Calculated properties

HfTi3Si4 (Pm, monoclinic), +1% (001) biaxial strain | DFT (r2SCAN) | mean density of states in a window of roughly ±0.2 eV centred on EF: 0.268 states/eV per atom | E_strained − E_unstrained: 2.660 meV per atom | mean in-plane stress σ∥ (positive = tensile): 2.930 GPa
NiAs-type TiAs (P6_3/mmc, hexagonal), -0.8% (0001) biaxial strain | DFT (PBE) | mean density of states in a window of roughly ±0.2 eV centred on EF: 0.846 states/eV per atom | Fermi velocity averaged over the Fermi surface: 2.888 10⁵ m/s | E_strained − E_unstrained: 0.938 meV per atom | mean in-plane stress σ∥ (positive = tensile): -1.109 GPa
Ti2CN (R-3m, rhombohedral) | DFT-LDA | mean density of states in a window of roughly ±0.2 eV centred on EF: 0.329 states/eV per atom
Al2NP (R-3m, rhombohedral), +0.75% uniaxial deformation along [1-100] | DFT (PBEsol) | mean density of states in a window of roughly ±0.2 eV centred on EF: 0.206 states/eV per atom | Fermi velocity averaged over the Fermi surface: 8.186 10⁵ m/s | E_strained − E_unstrained: 0.003 meV per atom | σ_uniaxial (tensile > 0): 0.263 GPa
Al3Te2S (I4/mmm), at 3 GPa | DFT-LDA | mean density of states in a window of roughly ±0.2 eV centred on EF: 0.393 states/eV per atom
MoWCrN3 (P3m1) | r²SCAN+rVV10 | mean density of states in a window of roughly ±0.2 eV centred on EF: 0.700 states/eV per atom
Hf4CN2 (I4/mmm, tetragonal) | DFT (PBEsol) | mean density of states in a window of roughly ±0.2 eV centred on EF: 0.463 states/eV per atom
HfWN2 (P-6m2) | DFT (PBE) | mean density of states in a window of roughly ±0.2 eV centred on EF: 0.169 states/eV per atom | Fermi velocity averaged over the Fermi surface: 2.803 10⁵ m/s
Ga5AsSb4 (P4/mmm, tetragonal) | PW91 | mean density of states in a window of roughly ±0.2 eV centred on EF: 0.488 states/eV per atom
hcp Zn (P63/mmc) | DFT (PBEsol) (remark: doubtful) | mean density of states in a window of roughly ±0.2 eV centred on EF: 0.180 states/eV per atom
cubic TaC | rSCAN | mean density of states in a window of roughly ±0.2 eV centred on EF: 0.304 states/eV per atom | Fermi velocity averaged over the Fermi surface: 9.984 10⁵ m/s
NbWMo2 (P2/m), -1% biaxial strain in the (001) plane | revTPSS | mean density of states in a window of roughly ±0.2 eV centred on EF: 0.457 states/eV per atom | Fermi velocity averaged over the Fermi surface: 7.438 10⁵ m/s | E_strained − E_unstrained: 4.509 meV per atom | mean in-plane stress σ∥ (positive = tensile): -4.368 GPa